crystal	space group	system	method	remark	result
InSbSe$_{3}$	Cmc2$_{1}$	valence-band holes	r²SCAN+SOC	The undoped crystal's own electrons and holes change the coefficient by 10 μV/K or more up to 10¹⁸ per cm³ at 600 K and up to 10¹⁹ at 900 K, and the second set's often at heavier doping and lower temperature too. Those values, of which some even have their sign reversed, hang on the gap, and on giving electrons and holes the same relaxation time. r2SCAN usually makes a gap too narrow. HSE06 gives these bands a gap of 0.58 eV	(S²σ/τ)_max at room temperature subject to abs(S) ≥ 100 μV/K 9.3 ×10¹⁰ W/(m K² s)
MgO$_{7}$S$_{2}$	P$\bar{1}$	mobile electrons	HSE06+SOC	-	peak τ-scaled power factor σS²/τ at room temperature 3.2 ×10¹⁰ W/(m K² s); peak τ-scaled power factor σS²/τ at 600 K 8.9 ×10¹⁰ W/(m K² s); peak τ-scaled power factor σS²/τ at 900 K 16 ×10¹⁰ W/(m K² s)
wurtzite-stannite CdCu$_{2}$GeS$_{4}$	-	valence-band holes	HSE06+SOC	-	peak τ-scaled power factor σS²/τ at room temperature 10 ×10¹⁰ W/(m K² s); peak τ-scaled power factor σS²/τ at 600 K 30 ×10¹⁰ W/(m K² s); peak τ-scaled power factor σS²/τ at 900 K 48 ×10¹⁰ W/(m K² s)
HgNd$_{2}$O$_{4}$	C2/m	mobile electrons	HSE06	-	peak τ-scaled power factor σS²/τ at room temperature 5.1 ×10¹⁰ W/(m K² s); peak τ-scaled power factor σS²/τ at 600 K 11 ×10¹⁰ W/(m K² s); peak τ-scaled power factor σS²/τ at 900 K 15 ×10¹⁰ W/(m K² s)